DFT results

Formula & Symmetry & System & Theory & Remark & Result \\
\hline
bismuth indium selenide BiInSe3 & R3m & at p = 3 GPa & r2SCAN+D3(BJ) & - & lowest optical phonon at the zone centre (negative if imaginary) 48.25 cm⁻¹ \\
TaRbSI4 & C2 & - & DFT-PBEsol & - & volume 36 Å³/atom \\
ordered In0.2Ga0.8P0.6As0.4 & R3m & ε = +1.5% along [11-20], all other strain components zero & DFT (r2SCAN) & without LO-TO splitting & highest zone-center phonon 376 cm-1 \\
intermetallic TiPdAu & I4mm & -1.5% (110) biaxial strain & vdW-DF-cx & without LO-TO splitting & highest zone-center phonon 232 cm-1 \\
Na2CsNbO4 & I-42m & on the lattice of Na2TlNbO4 & DFT (r2SCAN) & - & mean distance to the nearest neighbour 2.093 Å; mean distance from the Cs site to its 8 nearest neighbours 2.994 Å \\
tungsten fluoride WF3 & C2/m & +1.6% (001) biaxial strain & rVV10 & - & volume 12 Å³/atom \\
barium platinum arsenide BaPt2As & I-42d & at p = 1 GPa & DFT (LDA) & doubtful & density of states within about 0.2 eV of the Fermi level 0.318 states/eV per atom \\
lanthanum cobalt antimonide LaCoSb2 & P4/nmm & - & mBEEF & - & density of states within about 0.2 eV of the Fermi level 0.581 states/eV per atom; spin polarisation near the Fermi level -36.94 %; largest spin moment on one atom 1.406 μB \\
lithium silver gallium telluride LiAgGa2Te4 & I-42m & - & BEEF-vdW & - & elastic constant C33 45.15 GPa; elastic constant C44 16.75 GPa; Poisson's ratio (Hill average) 0.304; longitudinal speed of sound in a polycrystal 3.175 km/s; transverse speed of sound in a polycrystal 1.685 km/s; elastic Debye temperature 177.4 K \\
calcium tin telluride CaSnTe2 & P4/mmm & - & DFT (r2SCAN) & - & volume 33 Å³/atom \\
Au3Ag & Pmm2 & - & DFT-PBEsol & - & density of states within about 0.4 eV of the Fermi level 0.279 states/eV per atom \\
CaSrNCl & P-6m2 & - & MGGAC & doubtful & hole mass (harmonic mean over directions) 4.148 m_e \\